Computed values

Compound; Space group; System; Theory; Remark; Result
ordered AlSb0.5As0.5; #115; substitutional Pb impurity at the Al site, ordered alloy; DD-RSH-CAM; "spin-orbit coupling matters here, and is left out; a charge may not be stable; this method missed its lab check"; "transition level above valence band (0/-1) 1.39 eV; transition level below conduction band (0/-1) 0.03 eV"
H_i in a-InGaSnZnO (In:Ga:Sn:Zn = 2:1:1:2); -; charge state +1, H forms a hydroxyl on an O with one Zn (2.03 Å) and two In neighbours (2.27, 2.39 Å), nearest other O 1.73 Å from H; r2SCAN meta-GGA; "a learned potential made the glass; this method's wavenumbers just missed their lab check"; "harmonic O-H stretch wavenumber 3126 cm-1; O-H bond length 0.995 Å; Bader charge of H 0.61 e"
non-crystalline In–Ga–Zn oxide with [In]:[Ga]:[Zn] = 3:1:1; -; "O atom (bonded to 2 In and 1 Ga; to 1 In and 1 Ga without the defect; 3.54 Å from the defect) at an O vacancy holding two H (charge 0; as two H on metals; the missing O was bonded to 1 In and 2 Ga; nearest metals Ga at 2.0 Å, Ga at 2.2 Å, In at 2.7 Å, In at 3.4 Å and In at 3.6 Å)"; HSE06 on r²SCAN geometries; "such values missed their lab check; a learned potential made the glass"; quadrupole coupling C_Q of ¹⁷O 5.94 MHz
reaction Ti(CH3CH(CH3)O)4* + H* → Ti(CH3CH(CH3)O)3* + CH3CH(CH3)OH* on Si-terminated C54-TiSi2(111) precovered with 13.2 H per nm²; -; 1.82 nm² surface supercell; optB88-vdW//rev-vdW-DF2; "the same calculation in rev-vdW-DF2 missed its lab check on clean surfaces' barriers; the surface itself rearranges; the layer rearranges into a lower form than its reference; the layer has a lower arrangement that the search missed; the layer rearranges into a higher form than its reference, and a lower one may exist; the search may have missed a lower arrangement of the layer; may include a further rebuilding of the surface; the barrier may be too low, as DFT didn't follow the whole path"; activation barrier from the separately adsorbed reactants 1.76 eV
non-crystalline Ga-Zn oxide of metal composition Ga:Zn = 5:1; -; "Zn atom (neighbours O at 1.97, 1.98, 1.99, 2.20 and 2.33 Å; nearest metal Ga at 2.90 Å; 4.15 Å from the defect) at an O vacancy with one H 2.5 Å away (charge 0; as H on metal; the missing O was bonded to 2 Ga and 1 Zn; the metals nearest to the vacant site are Ga at 1.7 Å, Ga at 1.8 Å, Zn at 2.4 Å, Ga at 2.9 Å and Ga at 3.1 Å)"; r2SCAN meta-GGA; "a learned potential made the glass; this form is never the stable one in HSE06"; "net s spin on the atom (in its PAW sphere) 0.002 electrons; net p spin on the atom (in its PAW sphere) 0.002 electrons; net d spin on the atom (in its PAW sphere) 0.002 electrons"
wurtzite ZnO; P63mc; Mn on Zn's site, charge 0, spin 5/2, about C3v symmetry, nucleus: O with 3 Zn at 1.96 to 1.97 Å and 1 Mn at 2.03 Å, 2.03 Å from the atom with the most spin, mean of 3 alike; HSE06 hybrid DFT; -; "isotropic ¹⁷O hyperfine coupling a -6.19 MHz; axial ¹⁷O hyperfine coupling b (A∥ = a + 2b) -0.59 MHz; quadrupole coupling eQVzz/h of ¹⁷O 1.39 MHz; field-gradient asymmetry η 0.09; net spin on the atom (in its Voronoi cell) 0.075 electrons; net s spin on the atom (in its PAW sphere) 0.003 electrons"
non-crystalline In-Zn oxide of metal composition In:Zn = 2:1; -; "Zn atom (bonded to 3 O; to 4 O without the defect; 2.74 Å from the defect) at interstitial H (charge -1; as a hydroxyl; nearest metals Zn at 2.4 Å, Zn at 2.7 Å, Zn at 2.7 Å, In at 2.8 Å and In at 2.9 Å)"; r2SCAN meta-GGA; "such values missed their lab check; a learned potential made the glass; it may ionize in a larger cell; metals trap two of the electrons, and in HSE06 such forms are almost never as stable as charge +1; includes a lasting rearrangement of the glass"; "quadrupole coupling C_Q of ⁶⁷Zn 11.7 MHz; field-gradient asymmetry η 0.81"
amorphous GeS2; -; reaction Ge-S + HCl → Ge-Cl + H-S of one molecule with one Ge-S bond, at one 2.22 Å bond picked as typical, with the attacked Ge bonded to 4 S, and the leaving S to 2 Ge at an angle of 106° to the bond; r²SCAN on r²SCAN+rVV10 geometries; "barely checked against measurements; a learned potential made the glass; probably about 0.2 eV too low, to judge by coupled cluster on molecules"; "transition-state energy (relative to the free gas and the empty glass) 1.13 eV; activation barrier (from the molecule's lowest state beside the bond) 1.23 eV"
AlP (F-43m) with Be on 1.56% of the Al sites (3.8×10²⁰ cm⁻³); -; periodic array of neutral dopants, at the undoped r2SCAN lattice, no spin-orbit coupling; r2SCAN meta-GGA; not checked against measurements; number of free holes per dopant 1
amorphous In-Ga-Zn oxide (In:Ga:Zn = 1:2:1); -; "H atom (neighbours Ga at 1.61 Å (which has 3 O), Zn at 1.78 Å (3 O); nearest O at 2.45 and 2.56 Å; H at 2.23 Å) at an O vacancy holding two H (charge 0; as two H on metals; the missing O was bonded to 2 Ga and 1 Zn; nearest metals Zn at 1.7 Å, Ga at 1.9 Å, Ga at 2.1 Å, Ga at 3.1 Å and Zn at 3.3 Å)"; LAK on r²SCAN geometries; "such values missed their lab check, which had only other elements; a learned potential made the glass"; "quadrupole coupling C_Q of ²H 0.082 MHz; field-gradient asymmetry η 0.24"
Au; #225; substitutional Sc on the Au site at the 1/2⟨110⟩ 60° dislocation, b = 1/2⟨110⟩, line direction ⟨110⟩, slip plane (111), defect spacing of 8.7 Å along the line; DFT (PBEsol); -; "distance from Sc to its nearest atom (at the core) 2.82 Å; Löwdin charge of Sc (at the core) 0.21 e; distance of its best site from the core's centre 2.9 Å; excess Voronoi volume of its best site in the clean core 3.0 %"
the aqueous cleavage of the B-O bond of [BF3-OSiH3]⁻ (a cluster model of borosilicate glass) by water; -; 3 further explicit waters, in pure water, direct path with no adduct; PBE0-D3(BJ)/SMD//B3LYP-D4; this method missed its lab check; "Gibbs energy barrier at 25 °C (largest rise from the reactants or any minimum reached first) 161.5 kJ/mol; log10 of the Eyring rate per bond in s⁻¹ (25 °C, in pure water) -15.5"